Calculated properties

When BiGaO3 in Pcca (+2.4% strain applied along the [001] axis) is calculated with DFT-r2SCAN, the d_max from Ga to its first coordination shell is 1.870 Å and the avg. transverse strain εT is -0.582 %.